DFT results

Task: estimate the DFT-PBEsol result for the (11$\bar{2}$0) surface plane of Nb$_{3}$TiCN$_{3}$ (No. 160) (film thickness 7.7 Å).
Answer: γ$_{surf}$ 2.78 J/m²

Task: estimate the SevenNet-0 (machine-learned potential) result for the (110) surface plane of VCo$_{4}$Al$_{5}$ intermetallic (No. 123) (film thickness 7.9 Å).
Answer: γ$_{surf}$ 2.04 J/m²

Q: What does WC give for the (101) surface plane of Pd$_{5}$Cu$_{4}$ intermetallic (No. 139) (film thickness 6.7 Å) (remark: doubtful: it includes the strain energy of another functional's geometry)?
A: The γ$_{surf}$ is 2.02 J/m².

Q: What does MACE-MPA-0 (machine-learned potential) give for the (010) surface of In3Al2PSb4 (Cm) (4.4 Å film)?
A: The γ$_{surf}$ is 0.36 J/m².

Q: What does r2SCAN+SOC give for the (10$\bar{1}$0) surface plane of Sc$_{6}$RuGa$_{2}$ intermetallic (No. 189) (film thickness 13.2 Å) (remark: doubtful: it includes the strain energy of another functional's geometry)?
A: The γ$_{surf}$ is 1.35 J/m².

Q: What does HSE12s give for the (10$\bar{1}$0) surface plane of Ba$_{5}$Ca intermetallic (No. 189) (film thickness 12.8 Å) (remark: doubtful: it includes the strain energy of another functional's geometry)?
A: The γ$_{surf}$ is 0.32 J/m².

Q: What does DFT-PBEsol give for the (10$\bar{1}$0) surface plane of YSc$_{2}$Al$_{6}$ intermetallic (No. 191) (film thickness 6.7 Å)?
A: The γ$_{surf}$ is 1.42 J/m².

Q: What does DFT-HSE06 give for the (001) surface plane of BaPdSn intermetallic (No. 198) (film thickness 3.5 Å) (remark: doubtful: it includes the strain energy of another functional's geometry)?
A: The γ$_{surf}$ is 0.72 J/m².

Task: estimate the EAM (force field) result for the (110) surface plane of Pt$_{5}$Pd$_{3}$ intermetallic (No. 123) (film thickness 9.8 Å).
Answer: γ$_{surf}$ 2.07 J/m²

Q: What does PBEsol+D3 give for the (010) surface plane of SnSeTe (No. 62) (film thickness 8.1 Å) (remark: doubtful: it includes the strain energy of another functional's geometry)?
A: The γ$_{surf}$ is 0.39 J/m².

Q: What does MACE-MPA-0 (machine-learned potential) give for the (100) surface plane of Pr$_{2}$NBi (No. 129) (film thickness 4.6 Å)?
A: The γ$_{surf}$ is 0.69 J/m².

Task: estimate the SevenNet-0 (machine-learned potential) result for the (100) surface plane of V$_{5}$Pd intermetallic (No. 12) (film thickness 13.3 Å).
Answer: γ$_{surf}$ 2.92 J/m²

Task: estimate the r2SCAN+rVV10 result for the (100) surface of Pd8Cu2In (C2/m) (13.2 Å film) (remark: doubtful: it includes the strain energy of another functional's geometry).
Answer: γ$_{surf}$ 2.09 J/m²

Q: What does DFT-PBEsol give for the (10$\bar{1}$0) surface plane of ScZr$_{3}$Ru$_{4}$ intermetallic (No. 166) (film thickness 3.9 Å)?
A: The γ$_{surf}$ is 2.51 J/m².

Task: estimate the DFT-r2SCAN result for the (010) surface plane of Fe$_{3}$CoNi$_{6}$ intermetallic (No. 11) (film thickness 8.0 Å).
Answer: γ$_{surf}$ 2.18 J/m²

Task: estimate the DFT (LDA) result for the (100) surface plane of CuSn$_{2}$GaO$_{4}$ (copper tin gallium oxide) (No. 12) (film thickness 16.9 Å) (remark: doubtful: it includes the strain energy of another functional's geometry).
Answer: γ$_{surf}$ 0.45 J/m²

Task: estimate the DFT-PBEsol result for the (110) surface plane of V$_{5}$CoPt$_{4}$ intermetallic (No. 123) (film thickness 7.5 Å).
Answer: γ$_{surf}$ 2.99 J/m²

Q: What does MACE-MPA-0 (machine-learned potential) give for the (100) surface plane of NbTe$_{4}$ (niobium telluride) (No. 124) (film thickness 19.5 Å)?
A: The γ$_{surf}$ is 0.12 J/m².

Task: estimate the HISS result for the (11$\bar{2}$0) surface plane of InZnPS (No. 160) (film thickness 16.0 Å) (remark: doubtful: it includes the strain energy of another functional's geometry).
Answer: γ$_{surf}$ 0.58 J/m²

Q: What does MACE-MPA-0 (machine-learned potential) give for the (010) surface plane of Hf$_{3}$Mo$_{2}$Pd intermetallic (No. 65) (film thickness 6.9 Å)?
A: The γ$_{surf}$ is 2.34 J/m².

Q: What does DFT (LDA) give for the (11$\bar{2}$0) surface plane of IrCu$_{3}$ intermetallic (No. 166) (film thickness 7.8 Å) (remark: doubtful: it includes the strain energy of another functional's geometry)?
A: The γ$_{surf}$ is 2.78 J/m².

Q: What does MS1 give for the (010) surface plane of BiMnSe$_{3}$ (bismuth manganese selenide) (No. 11) (film thickness 7.3 Å) (remark: doubtful: it includes the strain energy of another functional's geometry)?
A: The γ$_{surf}$ is 0.25 J/m².

Q: What does DFT-r2SCAN give for the (001) surface of SnO2 (Pnma) (16.9 Å film)?
A: The γ$_{surf}$ is 0.90 J/m².

Q: What does PET-OMat-S (machine-learned potential) give for the (110) surface plane of VO$_{2}$ (vanadium oxide) (No. 63) (film thickness 9.3 Å)?
A: The γ$_{surf}$ is 1.26 J/m².